Calculated properties

Task: estimate the rev-vdW-DF2 result for HCl adsorbed on a silicon-terminated NbSi2(10-12) slab precovered with 13.7 fluorine atoms per nm² (1.53 nm² of surface per periodic cell) (remark: this method missed its lab check on clean surfaces; the surface itself rearranges; may include a further rebuilding of the surface).
Answer: adsorption energy ΔE_ads (exothermic negative) -0.27 eV and coverage-induced change in adsorption energy from the clean surface (positive if weaker) -0.04 eV

Task: estimate the RPBE-D3//r2SCAN+rVV10 result for C2H6 adsorbed on the hydroxylated bixbyite In2O3 (111) surface (3.4 bridging OH nm⁻²) (intact molecule, surface coverage 0.56 nm^-2) (remark: not checked against measurements).
Answer: adsorbate binding energy E_b (more negative = stronger binding) -0.31 eV

Q: What does RPBE-D3//r2SCAN+rVV10 give for aniline adsorbed on fluorinated bixbyite Y2O3(111), with 9.3 F per nm² (coverage 0.52 per nm², intact) (remark: not checked against measurements; one of several forms of this termination)?
A: The adsorbate binding energy E_b (more negative = stronger binding) is -0.94 eV.

Task: estimate the RPBE-D3//r2SCAN+rVV10 result for aniline adsorbed on 4H-SiC(000-1), with one H on each top C atom (coverage 1.02 per nm², intact) (remark: not checked against measurements).
Answer: adsorbate binding energy E_b (more negative = stronger binding) -0.55 eV

Task: estimate the r2SCAN+rVV10//rev-vdW-DF2 result for CH3CH2OH adsorbed on Mo(110) precovered with 3.6 PF3 per nm² (1.12 nm² cell) (remark: the same calculation in rev-vdW-DF2 missed its lab check on clean surfaces).
Answer: adsorption energy ΔE_ads (exothermic negative) -1.29 eV and coverage-induced change in adsorption energy from the clean surface (positive if weaker) -0.21 eV

Task: estimate the RPBE-D3//r2SCAN+rVV10 result for ZrCl4 adsorbed on α-quartz SiO2(0001) with 9.7 F per nm² (coverage 0.70 per nm², intact) (remark: not checked against measurements).
Answer: adsorbate binding energy E_b (more negative = stronger binding) -0.30 eV

Task: estimate the rev-vdW-DF2 result for the Si2Cl6 adsorbate on the NiSi(111) slab with mixed Ni–Si termination and a pre-existing Ni adlayer of 7.8 atoms/nm² (1.16 nm² of surface per periodic cell) (remark: this method missed its lab check on clean surfaces; an adsorbed state may be short-lived).
Answer: adsorption energy ΔE_ads (exothermic negative) -1.12 eV

Task: estimate the optB88-vdW//rev-vdW-DF2 result for SiO* on Si-terminated Mo3Si(110) precovered with 17.7 Si*/nm² (1.35 nm² of surface per periodic cell) (remark: the same calculation in rev-vdW-DF2 missed its lab check on clean surfaces; the surface itself rearranges; the search may have missed a lower arrangement of the layer).
Answer: adsorption energy ΔE_ads (exothermic negative) -2.71 eV and coverage-induced change in adsorption energy from the clean surface (positive if weaker) -0.19 eV

Task: estimate the r2SCAN+rVV10 result for GaMe3 adsorbed on fluorinated rutile GeO2(110), with 5.6 terminal F and 5.6 bridging F per nm² (coverage 0.93 per nm², intact) (remark: not checked against measurements; the gap nearly closes, so it's sensitive to the cell and method; depends on the slab's thickness).
Answer: adsorbate binding energy E_b (more negative = stronger binding) -0.57 eV

Q: What does r2SCAN+rVV10 give for EtSH adsorbed on GaAs(110), with one OH on each top Ga and one H on each top As (intact molecule, surface coverage 0.74 nm^-2) (remark: not checked against measurements; the surface is metastable, as it has a lower form; at best metastable, as a reacted form is lower in r2SCAN+rVV10)?
A: The adsorbate binding energy E_b (more negative = stronger binding) is -0.56 eV.

Q: What does ωB97M-V//r2SCAN+rVV10 give for SiF4 adsorbed on bare GaN(10-10) (coverage 1.01 per nm², intact) (remark: not checked against measurements; partly dissociated, with a bond stretched by over 18%)?
A: The adsorbate binding energy E_b (more negative = stronger binding) is -2.52 eV.

Q: What does HSE06-D3//r2SCAN+rVV10 give for AlMe2(OiPr) adsorbed on aminated monoclinic HfO2(001), with 3.8 bridging NH2 and 3.8 bridging OH per nm² (coverage 0.95 per nm², intact) (remark: not checked against measurements; counts from the monomer, though the vapour can be largely dimers; the surface is metastable, as it has a lower form)?
A: The adsorbate binding energy E_b (more negative = stronger binding) is -2.59 eV.

Task: estimate the RPBE//rev-vdW-DF2 result for SiH2I2* on acac-precovered Si-terminated CoSi2(111) (3.4 acac per nm²) (1.49 nm² cell, acac: acetylacetonate) (remark: the same calculation in rev-vdW-DF2 missed its lab check on clean surfaces; the surface itself rearranges; the layer rearranges into a lower form than its reference; the layer has a lower arrangement that the search missed).
Answer: adsorption energy ΔE_ads (exothermic negative) 0.16 eV

Task: estimate the optB88-vdW//rev-vdW-DF2 result for CH3OH adsorbed on Rh(211) already carrying 9.4 CO adsorbates per square nanometre (1.07 nm² of surface per periodic cell) (remark: the same calculation in rev-vdW-DF2 missed its lab check on clean surfaces).
Answer: adsorption energy ΔE_ads (exothermic negative) -0.74 eV and coverage-induced change in adsorption energy from the clean surface (positive if weaker) 0.12 eV

Task: estimate the RPBE//rev-vdW-DF2 result for SiH2I2 adsorbed on Si-terminated MnP-type RhSi(011) (axes b < a < c) precovered with 4.4 CH2CHCH2 per nm² (1.58 nm² of surface per periodic cell) (remark: the same calculation in rev-vdW-DF2 missed its lab check on clean surfaces).
Answer: adsorption energy ΔE_ads (exothermic negative) 0.25 eV

Task: estimate the RPBE result for H2 on clean Ni(111) (intact molecule, surface coverage 1.20 nm^-2) (remark: the same calculation in r2SCAN+rVV10 missed its lab check; partly dissociated, with a bond stretched by over 18%; at best metastable, as a reacted form is lower in r2SCAN+rVV10).
Answer: adsorbate binding energy E_b (more negative = stronger binding) -0.03 eV

Task: estimate the optB88-vdW//rev-vdW-DF2 result for SiH2I2 adsorbed on Si-terminated tetragonal MoSi2(112) precovered with 4.0 N(CH3)2 per nm² (1.24 nm² cell) (remark: the same calculation in rev-vdW-DF2 missed its lab check on clean surfaces).
Answer: adsorption energy ΔE_ads (exothermic negative) -0.57 eV and coverage-induced change in adsorption energy from the clean surface (positive if weaker) 0.14 eV

Q: What does RPBE//rev-vdW-DF2 give for (CH3)3CNH2 adsorbed on Ru(0001) precovered with 5.9 Cl per nm² (1.02 nm² cell) (remark: the same calculation in rev-vdW-DF2 missed its lab check on clean surfaces)?
A: The adsorption energy ΔE_ads (exothermic negative) is 0.00 eV and the coverage-induced change in adsorption energy from the clean surface (positive if weaker) is 0.31 eV.

Task: estimate the r2SCAN+rVV10//rev-vdW-DF2 result for MeCpH adsorbed on Hf/N-terminated HfN(100) (MeCpH: 1-methylcyclopentadiene) (remark: the same calculation in rev-vdW-DF2 missed its lab check).
Answer: adsorption energy ΔE_ads (exothermic negative) -2.18 eV and formation energy with CH4(g) and H2(g) as reference states 5.13 eV

Task: estimate the HSE06-D3//r2SCAN+rVV10 result for BMe3 adsorbed on Si(111), with one H on each top Si atom (coverage 0.87 per nm², intact) (remark: not checked against measurements).
Answer: adsorbate binding energy E_b (more negative = stronger binding) -0.34 eV

Q: What does r2SCAN+rVV10//rev-vdW-DF2 give for AlH3(N(CH3)3) adsorbed on Al-terminated D023-ZrAl3(110) (remark: the same calculation in rev-vdW-DF2 missed its lab check; some starts fell apart, so it may be short-lived)?
A: The adsorption energy ΔE_ads (exothermic negative) is -1.93 eV and the formation energy (reference phases: Al(s), CH4(g), NH3(g), H2(g)) is 1.00 eV.

Task: estimate the RPBE//rev-vdW-DF2 result for Al(C2H5)3 adsorbed on an aluminum-terminated Al3Ta(110) slab precovered with 5.7 bromine atoms per nm² (1.4 nm² of surface per periodic cell) (remark: the same calculation in rev-vdW-DF2 missed its lab check on clean surfaces; an adsorbed state may be short-lived).
Answer: adsorption energy ΔE_ads (exothermic negative) 0.30 eV

Task: estimate the r2SCAN+rVV10 result for Pt(MeCp)Me3 adsorbed on bare wurtzite ZnO(10-10) (intact molecule, surface coverage 0.75 nm^-2) (remark: not checked against measurements; partly dissociated, with a bond stretched by over 18%).
Answer: adsorbate binding energy E_b (more negative = stronger binding) -1.47 eV

Task: estimate the rev-vdW-DF2 result for SiF3CH3/C54-TiSi2(131) (Si/Ti-terminated, axis convention a < b < c) (remark: this method missed its lab check).
Answer: adsorption energy ΔE_ads (exothermic negative) -0.78 eV and formation energy relative to CH4(g), SiH4(g), HF(g) and H2(g) -4.65 eV